First-principles data

Mo₂SeTe₃ (P3m1) by DFT-LDA => computed widest gap near the Fermi level 0.555 eV, computed gap between filled and empty levels 0.555 eV
Sn2S3Se (P3m1), P substituting for S (site 3 of 3), 1 in 12 by DFT-LDA (remark: doubtful) => computed widest gap near the Fermi level 0.328 eV
SnGe₃Si₂N₈ (Pm), neutral Cu interstitial (Cuᵢ), calculated in a cell of 28 atoms by DFT (PBE) => computed widest gap near the Fermi level 1.119 eV, computed gap between filled and empty levels 0.158 eV
Sc₂ZnSnO₆ (R3) by DFT (PBEsol) => computed widest gap near the Fermi level 3.006 eV, computed gap between filled and empty levels 3.006 eV